Computed values

According to B3LYP-D4/C-PCM with no outer waters, aqueous [Sc(NH3)(OH)(H2O)4]²⁺ (octahedral, singlet) has a length of the Sc–ammine bond of 2.271 Å, a r(Sc-OH) of 1.877 Å, a shortest Sc–OH2 bond length of 2.169 Å and a Sc–H2O bond length (max) of 2.233 Å.
At the HSE06 on r2SCAN+rVV10 geometries level, a free-standing (100) film of 6 cation layers cut from polar orthorhombic (Pca21) HfO2 (polar axis c, 2×1 cell, bare) (remark: this method missed its lab check; the k-mesh can miss a band edge) shows an ionisation potential from the bulk valence band maximum averaged over the two faces of 8.79 eV.
At the ωB97M-V/SMD//B3LYP-D4 with no outer waters level, [GeF2(OH)3]⁻ in aqueous solution (singlet trigonal-bipyramidal complex) shows an IAO-derived charge on the germanium atom of 1.80 e, a mean partial charge per fluorine ligand in the intrinsic atomic orbital basis of -0.66 e, an average intrinsic atomic orbital (IAO) charge per OH ligand of -0.49 e and an IAO partial charge of the most positively charged hydrogen atom of 0.404 e.
According to DFT (PBEsol), the band of the Si-H stretch of SiH3 bonded to Si (the lower in wavenumber of 2 such; one mode per cell) at the reacting site after the step Si2H6(g) → Si2H5* + H* (at neighbouring atoms of two dimers in one row (bare Ge and bare Ge)) on clean Ge(001)-(2×1) surface (A_cell = 2.6 nm²) (remark: not checked against measurements; the product may have lower forms; rough, from few k-points) has an absolute IR intensity A per cell (E ∥ surface, both directions summed) of 290 km/mol.
According to a collision-limit estimate on ωB97M(2)//PBE0-D3(BJ) with Lindemann falloff, the gas-phase reaction MoO3 → MoO2 + O (remark: not checked against measurements) has a log k upper limit (base 10, k in s⁻¹) at 300 °C and 100 Pa N2 of -39.5.
At the rev-vdW-DF2 level, the band of the bend of SiH bonded to three Si (18 modes per cell) on Si(111), with one H on each top Si atom (1.2 nm² cell) (remark: not checked against measurements) shows an IR intensity per cell with the field normal to the surface of 0.0 km/mol.
According to r2SCAN meta-GGA, an O atom (bonded to 1 In, 1 Ga and 1 Zn; to 1 In, 1 Ga and 2 Zn without the defect; 2.56 Å from the defect) at interstitial H (charge -1; as a hydroxyl; nearest metals Zn at 2.4 Å, Zn at 2.5 Å, In at 2.6 Å, Zn at 3.0 Å and Ga at 3.4 Å) in amorphous InGaZnO4 (remark: not checked against measurements; a learned potential made the glass; metals trap two of the electrons, and in HSE06 such forms are almost never as stable as charge +1; without the cell's charged background, about 0.2 eV higher per unit of positive charge; with the core hole its sign may differ) has an O 1s BE shift (initial state only) vs. mean O BE of the defect-free film of -0.74 eV and an initial-state contribution to the O 1s binding energy shift, referenced to the same atom with no defect present of -1.38 eV.
At the harmonic transition-state theory on optB88-vdW//rev-vdW-DF2 level, the reaction NiCl* → Ni* + Cl* on Si-terminated NiSi2(111) (remark: the same calculation in rev-vdW-DF2 missed its lab check on barriers) shows a log₁₀ of the forward rate constant k_f (s⁻¹) at 200 °C of 2.1, a log₁₀ of the forward rate constant k_f (s⁻¹) at 300 °C of 4.0, a log₁₀ of the forward rate constant k_f (s⁻¹) at 400 °C of 5.3 and a log10 of the reverse rate constant in s⁻¹ at 300 °C, per site at unit coverages of 2.1.